Calculated properties

| crystal | case | method | mean length of the stretching bonds [Å] | Cartesian force constant between the bond's two atoms (along the bond) [eV/Å²] |
|---|---|---|---|---|
| α-cristobalite SiO2(101) with 4.9 single silanols per nm² | band of the symmetric Mo-Cl stretch of Cl bonded to Mo (one mode per cell) at the reacting site before the step O-MoCl4* + H2O → O-MoCl3(OH)* + HCl (earlier: MoCl5 binds at O-H and loses Cl as HCl), 1.6 nm² cell | r2SCAN+rVV10 | 2.252 | 14.2 |